{"formula": "zinc-blende gallium monoarsenide", "case": "silicon-silicon pair (SiAs–SiAs), charge -1, spin 1/2, about C2v symmetry, nucleus: As with 4 Ga at 2.45 to 2.46 Å, 4.01 Å from the atom with the most spin, mean of 2 alike", "xc": "r²SCAN on HSE06 geometries", "remark": "probably depends on the cell's size; rough, as it's sensitive to the k-mesh; the isotropic part lacks core polarization; in a test radical the isotropic part was over 25% off the all-electron value", "isotropic ⁷⁵As hyperfine coupling a [MHz]": -1.88, "axial ⁷⁵As hyperfine coupling b (A∥ = a + 2b) [MHz]": 6.37}